Simulation summary

[AM05] AgRb₃Cs₂O₂Te in Pmm2 (remark: doubtful: it includes the strain energy of another functional's geometry): energy relative to the composition-weighted average of Cs₅AgO₂Te and Rb₅AgO₂Te in their P4/mmm forms = 2.982 meV/atom
[HSE06 hybrid DFT] AgRb₄CsO₂Te in P4/mmm (remark: doubtful: it includes the strain energy of another functional's geometry): energy relative to the composition-weighted average of Cs₅AgO₂Te and Rb₅AgO₂Te in their P4/mmm forms = 2.002 meV/atom